DFT results

Within LDA on rescaled PBEsol geometries, the step edge parallel to [1-11] between (110) terraces of nickel monoaluminide (NiAl) in Pm-3m (unreconstructed, monatomic step, from vicinal (5 4 -1), terrace width 10.5 Å) (remark: the same calculation in r2SCAN+rVV10 missed its lab check) is found to have an energy to form one repeat length of step edge of 712 meV and a formation energy per unit length of step edge of 144.9 meV/Å.